compound; symmetry; case; method; calculated smallest direct gap [eV]
hexagonal La2O2S; P-3m1; (10-10) biaxial strain, ε = -1.2%; HSE06@PBE; 4.881
macedonite (PbTiO3); -; (110) biaxial strain, ε = +1%; hybrid DFT (HSE06); 3.869
monoclinic Cu2BiSbS4; P21/m; -; revPBE; 0.796
orthorhombic ZrNBr; Pmmn; with the lattice vectors of ZrNI; HSE06@PBE; 3.066